DFT results

LaScGe2O7 (P21/c) was studied in HSE06, where its calculated smallest direct gap equals 5.47 eV and its calculated band gap with SOC equals 5.47 eV.
AsTeS3 (P21/m) was studied in LDA, where its net magnetization equals 0.00 Bohr magnetons per atom.
ScMg2Cu (I4/mmm) was studied in r²SCAN, where its formation energy equals -0.13 eV/atom.
VTiLiO4 (P43) was studied in r2SCAN+U, where its net magnetization equals 0.00 Bohr magnetons per atom.
W2Ti (111) (Fmmm) was studied in r²SCAN, where its surface energy σ equals 3.15 J m-2.
Within HSE06, Ag2SiSe3 (Cmc21) is found to have a calculated smallest direct gap of 1.79 eV.
Within r2SCAN+U, with HSE06's ε∞, FeMg3O4 (C2/m) is found to have a frequency of the highest optical mode at the Γ point (LO–TO splitting included) of 711 1/cm.
Within strained cells' stresses (r2SCAN+rVV10), Bi4Te3Se3 (R3m) is found to have a longitudinal modulus used as AMSET input of 56 GPa.
sulvanite Cu3NbS4 (P-43m) was studied in r2SCAN+rVV10, where its ρ_calc equals 4.25 g/cm^3, its signed distance to the hull of all other phases (positive above) equals -28 meV per atom and its cohesive energy equals 4.62 eV/atom.
Ru2Tc (Cmcm) was studied in r²SCAN, where its atomic volume equals 13.7 Å^3/atom.
Within perturbation theory (r2SCAN), ZnLiCsS2 (I-4m2) is found to have an ε∞ used in AMSET of 4.2.
chalcopyrite silver gallium disulfide (I-42d) was studied in PBEsol, with HSE06's band energies, where its percentage of n-type resistivity due to acoustic-phonon scattering, rounded to the nearest 5% equals 5 %, its momentum relaxation time τm of electrons equals 58 fs, its mobility of electrons along the most favourable axis, calculated with full matrix elements equals 510 cm²/(V s), its absolute value of the Seebeck coefficient S at n = 10¹⁸ cm⁻³ (n-type, same model) equals 250 μV K⁻¹, its electron density-of-states effective mass (HSE06) equals 0.19 m_0 and its electron mobility perpendicular to the c axis in a tetragonal, trigonal or hexagonal crystal equals 490 cm²/(V s).
The (203) surface of Sr2Zn7 (Cmcm) was studied in r²SCAN (remark: perhaps lowered by a distortion), where its surface energy σ equals 0.65 J m-2.
Ni4ZnO5 (C2/m) was studied in r2SCAN+U, Reuss's bound at 300 K, where its bulk modulus at 300 K (Reuss average, r2SCAN+U) equals 198.3 GPa.
Zr2MgN3 (Immm) was studied in r2SCAN, from the optical spectrum, where its intraband plasma energy ħω_p equals 5.06 eV.
Mn2Gd2C3 (C2/m) was studied in r²SCAN (remark: the magnetic order is undecided), where its site magnetic moment (max.) equals 6.97 μB, its saturation magnetization equals 0.00 T, its absolute spin polarisation at the Fermi level equals 0.00 % and its min(E_non-FM) − EFM equals -54 meV per magnetic atom.
Within r²SCAN, Cu2Sc (I4/mmm) is found to have a λep⟨(ħω)²⟩ in r²SCAN, including any correction for spin–orbit coupling of 91 meV² and an Allen–Dynes logarithmic average frequency of 14.8 meV.
Rh3Ca2P (P4132) was studied in r²SCAN, where its atomic volume equals 16.6 Å^3/atom.
TaHfN (P-3m1) was studied in r²SCAN, where its bulk modulus B equals 240 GPa.
Within r²SCAN, La5Si3O13 (P63/m) is found to have an atomic volume of 14.2 Å^3/atom.
Na5UO5 (C2/m) was studied in r²SCAN, where its Λ at κ_cum/κL = 0.5 (r2SCAN phonon BTE, 300 K) equals 30.9 nm and its proportion of heat-carrying phonon scattering due to four-phonon interactions in an r2SCAN BTE calculation at 300 K equals 7.1 %.
Pd4SrSb2 (P42/mnm) was studied in r²SCAN, where its bulk modulus B equals 107 GPa.
Within PBEsol, WGeAs (20-1) (C2/m) is found to have a surface energy σ of 1.43 J m-2.
Within r2SCAN, quasi-harmonic to first order, KNb3O8 (P21/c) is found to have an average linear CTE at 300 K (r2SCAN) of 9.2 ppm/°C, a r²SCAN mean coefficient of linear thermal expansion (CLTE) between 300 and 1000 K of 10.1 ppm/°C, a thermodynamic Gruneisen parameter γth at T = 300 K from the r2SCAN meta-GGA of 0.83 and a r2SCAN thermal pressure coefficient at 300 K of 1.97 MPa/K.